Simulation summary

the (100) Pd₈AgZn₂ surface in #12 (slab thickness = 6.5 Å) was studied in r2SCAN+SOC (remark: doubtful: it includes the strain energy of another functional's geometry), where its surface energy equals 1.7 J/m².

ordered AgInSe₁.₂₅S₀.₇₅ in #1 was studied in WC, where its mean electron effective mass equals 0.05 electron masses.

Within DFT-PBEsol, Sr₄CrMoO₈ in #65 (remark: doubtful) is found to have a transverse speed of sound in a polycrystal of 3.534 km/s and an elastic Debye temperature of 495.8 K.

Within HSE12s, TiNb3C2P2 in P3m1 is found to have a computed band gap of 0.0 eV.